Calculated properties

formula, case, theory, Wiberg bond order between the central Ge and the leaving N, IAO charge on the central Ge atom [e], leaving-nitrogen IAO charge [e], "WBI(Ge–O, new bond)"
first intermediate in the aqueous cleavage of the Ge-N bond of GeF3-NH2 (a cluster model of the oxidised surface of a nitride of Ge) by HF2⁻, "3 further explicit waters, etchant at 1 mol/L, associative path; at this point: adduct", ωB97M-V/SMD//B3LYP-D4, 0.84, 1.83, -0.96, 0.56